orthorhombic ZnRuB4 (Pmm2, orthorhombic), neutral B vacancy (V(B)) (site 2 of 2), 24-atom supercell by LDA → density of states within about 0.4 eV of the Fermi energy 0.354 states/eV per atom